| compound | symmetry | method | result |
|---|---|---|---|
| rhombohedral silicon pyrophosphate | R3̄, no. 148 | HSE06 | theoretical band gap 8.19 eV |
| trigonal Mn₁₁Pb₂As₆ | P3̄m1, no. 164 | r²SCAN | V/N 19.3 Å³ per atom |
| beta-silver bismuth selenide | - | r2SCAN+rVV10 | bulk modulus 66 GPa |
| tetragonal TiTaNb₄Mn₉Sn₅ | I4̄, no. 82 | r²SCAN | theoretical band gap 0.00 eV |
| tetragonal Mn₂Co₄GeP | I4₁/amd, no. 141 | r²SCAN | theoretical density 8.35 g/cm^3; E_hull (compound itself excluded from the hull) 54 meV per atom; E_coh 4.40 eV/atom; Fermi-level density of states 0.24 per eV per atom |
| Na4CdO3 | I-4m2 | HSE06 | theoretical band gap 2.57 eV |
| tetragonal Sr₂Nb₅O₉ | P4/mmm, no. 123 | r²SCAN | theoretical density 6.28 g/cm^3; E_hull (compound itself excluded from the hull) 17 meV per atom; E_coh 6.62 eV/atom; Fermi-level density of states 0.15 per eV per atom |
| monoclinic ZnCr₂ZrSe₆ | P2/m, no. 10 | r2SCAN+rVV10 | theoretical band gap 0.36 eV |
| orthorhombic PdSiS₃ | Pbam, no. 55 | QSGW | smallest direct gap from quasiparticle self-consistent GW 3.22 eV |
| monoclinic CaCuSnS₂ | P2₁/m, no. 11 | r²SCAN | theoretical density 4.48 g/cm^3; E_hull (compound itself excluded from the hull) 48 meV per atom; E_coh 4.16 eV/atom; Fermi-level density of states 0.06 per eV per atom |
| monoclinic MgGaAt₅ | C2/m, no. 12 | r2SCAN+rVV10 | V/N 40.1 Å³ per atom |
| Cs5CuGaSb3 | R3m | HSE06 | theoretical E_g (direct) 1.26 eV |